Calculated properties

r2SCAN+D3(BJ)-ATM gives Au₅Zn₂ (001) [C2/c] (7.3 Å film) (remark: doubtful) a density of states within about 0.2 eV of the Fermi energy of 0.286 states/eV per atom.
TASK predicts that the V_Li (q = 0) defect (site 2 of 3) in Li₅HF₄ [R3̄m] (40-atom cell) has a cell spin magnetic moment of 1.001 μ_B and a highest spin moment of any atom of 0.138 μ_B.
HISS predicts that BaIn₄Sb₂ [C2/m] has a density of states within about 0.2 eV of the Fermi energy of 0.229 states/eV per atom.
hybrid DFT (HSE06) predicts that D022 VPd3 [I4/mmm] has a density of states within about 0.4 eV of the Fermi energy of 0.376 states/eV per atom, a spin polarization near the Fermi level of 10.98 % and a highest spin moment of any atom of 1.225 μ_B.
DFT (r2SCAN) predicts that the Te_As defect (next to 3 Ga and 1 In) in In₃GaPAs₃ [P3m1] (1 in 12) (remark: doubtful) has a substitutional energy of 0.6 eV.
r2SCAN+D3(BJ) predicts that Bi₂Sb₃GaTe₉ [Cm] has a ΔEf of -0.2 eV/atom.
DFT (r2SCAN) gives Hf substituting for W in Fe2W [P63/mmc] (25% Hf) a density of states within about 0.4 eV of the Fermi energy of 0.923 states/eV per atom, a spin polarization near the Fermi level of 1.42 %, a cell spin magnetic moment of 17.12 μ_B and a highest spin moment of any atom of 2.408 μ_B.
DFT (PBEsol) predicts that a neutral H vacancy in H2MnAsO5 [C2/c] (36-atom cell) (remark: not the ground state) has a cell spin magnetic moment of 15 μ_B and a highest spin moment of any atom of 3.288 μ_B.
DFT (PBEsol) predicts that Mg₅In₆Ga (001) [Immm] (13.5 Å film) has a work function φ of 4.0 eV.
DFT (r2SCAN) gives the Nbᵢ (q = 0) defect in Nb₄GaC₂P [P6̄m2] (32-atom cell) a density of states within about 0.4 eV of the Fermi energy of 0.336 states/eV per atom.
DFT (r2SCAN) gives ZrPt₅Sb [P4/mmm] a density of states within about 0.4 eV of the Fermi energy of 0.412 states/eV per atom.
HISS predicts that AcZnPO (100) [P4/nmm] (14.3 Å film) has an ionisation energy of 4.3 eV.
hybrid DFT (HSE06) predicts that the V_Ba (q = 0) defect (10-fold site) in Ba₂As [Pnma] (24-atom cell, As-rich) (remark: doubtful: it includes the strain energy of another functional's geometry) has a defect formation enthalpy ΔHf of -1.5 eV.
optB88-vdW predicts that CsCaSbBr₆ (112̄0) [P312] (11.0 Å film) has a theoretical lowest direct bandgap of 2.446 eV.
r2SCAN+D3(BJ)-ATM predicts that ScBi₂S₄Cl (010) [C2/m] (7.8 Å film) has an electron affinity (EA) of 4.5 eV.
DFT (PBEsol) predicts that HfTeH₂ (112̄0) [R3m] (8.9 Å film) has an ionisation energy of 4.6 eV.